DFT results

crystal & symmetry & method & result \\
\hline
Sr$_{3}$Al(BO$_{3}$)$_{3}$ & #148 & DFT (r2SCAN) & crystal density 4.25 g/cm^3; decomposition energy ΔE$_{d}$ (compound minus competing phases) -9 meV per atom; cohesive energy per atom 6.40 eV per atom \\
CrVSbO$_{8}$ & #20 & r²SCAN+rVV10 & net magnetic moment μ 0.00 μB/atom \\